Computed values

Within PET-OMat-S (machine-learned potential), a Zr_Nb center in columbium (Nb) (I4/mmm, No. 139) (+1.5% biaxial strain in the (001) plane, 1/32 doping) is found to have a substitutional energy of 0.29 eV. Within PET-MAD-S 1.6 (machine-learned potential), a Bi_Te center (next to 3 Mo) in MoTiTe₄ (P6̄m2, No. 187) (1-in-16 replacement) (remark: doubtful: it includes the strain energy of another functional's geometry) is found to have a substitutional energy of 1.08 eV.